rock-salt LaP (space group Fm-3m) by PBE+D4 (remark: doubtful) → mean density of states in a window of roughly ±0.2 eV centred on E$_F$ 0.111 states/eV per atom